With r2SCAN+rVV10 shifted to the HSE06 gap, we obtain for Pb2Cl3F [C2/m] an index of refraction along c at a wavelength of 589 nm of 2.03, a n(589 nm) for E ⊥ bc of 2.06 and a refractive index nb at 589 nm of 2.06. Calculations on Ag2Mo2O7 [P-1] with r2SCAN shifted to the HSE06 gap yield a 589 nm refractive index along an indicatrix axis inclined at 51° to b of 2.44, a refractive index n for 589 nm light polarised at 34° to the c axis of 2.49 and a refractive index n at 38° from [100] (λ = 589 nm) of 2.57.